r²SCAN+U predicts that TiNaSi2O6 (No. 15) has a formation energy of -3.05 eV per atom.
r²SCAN+U gives NiDy2KO5 (No. 62) a density of 7.06 g/cm³ and an energy above competing phases of 36 meV/atom.